Simulation summary

| formula | space group | method | ΔHf [eV atom⁻¹] |
|---|---|---|---|
| Au2Ba4O8Sr | I4/mmm, tetragonal | r2SCAN | -2.1 |
| TaWMn2 | Fm-3m | PBEsol | 0.0 |
| Y2Sc4WN8 | Cm | r2SCAN | -1.7 |
| CsSi2Ta8Te8 | P422, tetragonal | r2SCAN | -0.7 |
| FeO6Si2V | P21/c, monoclinic | r2SCAN+U | -2.6 |
| Bi3Ga3In2O12 | Ia-3d, cubic | r2SCAN | -1.7 |
| InGaHf2Se6 | P3m1 | r2SCAN+rVV10 | -1.2 |
| AgIn3Se5 | C2221 | r2SCAN+rVV10 | -0.5 |
| Tl8Al4Si2Te3Se11 | P1 | r2SCAN+rVV10 | -0.6 |
| BeMo11O48Ta12 | Fmm2, orthorhombic | r2SCAN+U | -2.7 |
| Ac3AsS3 | R3c, rhombohedral | r2SCAN | -2.3 |
| Ag8Al5F28K2Mn | P2/m, monoclinic | r2SCAN+rVV10 | -2.8 |